Simulation summary

- Ag₄Pd₄Ge (No. 139): optB88-vdW (remark: doubtful: it includes the strain energy of another functional's geometry) energy of formation -0.08 eV/atom
- Sc₆Lu₂InS₃ (No. 12): MACE-MPA-0 (machine-learned potential) energy of formation -0.98 eV/atom
- VPt (No. 123): MACE-MPA-0 (machine-learned potential) energy of formation -0.56 eV/atom
- TaTi₂Fe₃Co₃Si₃ (No. 44): TM (remark: doubtful: it includes the strain energy of another functional's geometry) energy of formation -0.67 eV/atom
- RbBrF2 (R-3m): r²SCAN energy of formation -1.93 eV/atom
- GaAlSSe₂ (No. 9): PBEsol energy of formation -0.74 eV/atom
- ScAgZn2 (Fm-3m): LDA energy of formation -0.34 eV/atom
- Hg6S5Se (C222): PET-OMat-S+D3(BJ) (machine-learned potential) energy of formation -0.19 eV/atom